DFT results

- non-crystalline InGaZnO₄ carrying 6.9 OH per nm² of surface, surface Ga atom (bonded to 5 O; 4.4 Å below the adsorbate-free surface's top heavy atom) beside the adsorbed product of the step O-AlMeCl* + H2O → O-AlCl(OH)* + CH4 (earlier: AlMe2Cl monomer binds at O-H and loses Me as CH4), areal coverage of 0.86 per square nanometer: r2SCAN+rVV10 (remark: one small patch, and a learned potential made the glass; the surface is metastable, as it has a lower form; the product may have lower forms) shortest bond length Ga-O 1.86 Å, longest bond length Ga-O 2.05 Å